First-principles data

Compound; Symmetry; Theory; Result
K2MgBr6; C2/m; r²SCAN+rVV10; "Drude plasma energy ħΩ_p 3.49 eV; Fermi velocity vF (rms) 11.7 ×10⁵ m/s; product of electrical resistivity ρ and carrier mean free path λ 46.8 ×10⁻¹⁶ Ω m²; ωp,min 0.04 eV; maximum plasma energy ħω_p 6.05 eV; ρλ product along the best axis 15.6 ×10⁻¹⁶ Ω m²"
Pd9In2Sn; P4/mmm; r²SCAN; "reflectance at 450 nm 61 %; reflectance at 550 nm 65 %; reflectance at 633 nm 69 %; reflectance at 650 nm 68 %"
CsK2LiCl4; Cmcm; HSE06; theoretical Eg 6.47 eV
Sr4BiAsO; I4mm; r²SCAN+rVV10; "elastic constant C11 92.7 GPa; elastic constant C12 25.4 GPa; elastic constant C13 23.2 GPa; elastic constant C33 75.4 GPa; elastic constant C44 27.6 GPa; elastic constant C66 34.5 GPa"
Sc2NbRu3; Cmmm; r²SCAN; "Drude plasma energy ħΩ_p 5.25 eV; Fermi velocity vF (rms) 7.87 ×10⁵ m/s; product of electrical resistivity ρ and carrier mean free path λ 14.4 ×10⁻¹⁶ Ω m²; ωp,min 4.66 eV; maximum plasma energy ħω_p 5.77 eV; ρλ product along the best axis 11.6 ×10⁻¹⁶ Ω m²"
Y3Cu6Ga5; Immm; r²SCAN; "reflectance at 450 nm 49 %; reflectance at 550 nm 52 %; reflectance at 633 nm 56 %; reflectance at 650 nm 58 %"
Y6SeS5; C2/m; r²SCAN; "elastic constant C11 153 GPa; elastic constant C12 54.5 GPa; elastic constant C13 74.8 GPa; elastic constant C22 154 GPa; elastic constant C23 74.1 GPa; elastic constant C33 130 GPa"
Rb4U3Si4O17; C2/m; HSE06; maximum absolute local magnetic moment on U (atomic-sphere integration) 1.67 μB
CsFeRuAs2; I-4m2; r²SCAN; heat of formation -0.41 eV/atom
Bi7Cu4S12; C2/m; r²SCAN; theoretical E_gap with SO coupling 0.00 eV
V9Te8; P1; r²SCAN; total magnetic moment per atom 0.00 Bohr magnetons per atom
Sc5Cr2C7; Cmmm; r²SCAN; "⟨q_Bader⟩(Sc) 1.66 e; ⟨q_Bader⟩(Cr) 0.90 e; ⟨q_Bader⟩(C) -1.44 e"